Computed values

Calculations on the reaction O-SbCl2* + H → O-SbCl* + HCl (ligand's removal by a hydrogen atom; following O-H* + SbCl3 → O-SbCl2* + HCl; the grafted Sb is bonded to one O of the surface) on silanol-terminated SiO2(101) in the α-cristobalite structure, α_OH = 4.9 OH/nm² (single silanols only) (lateral cell area of 1.63 nm²) with r2SCAN+rVV10 (remark: not checked against measurements) yield an activation barrier from the adsorbed state of 0.06 eV, a ΔE_TS with reactants at infinite separation as reference of -0.04 eV, a backward barrier from the adsorbed products of 1.00 eV and an overall energy barrier including desorption (largest rise from any state to a later one) of 0.40 eV.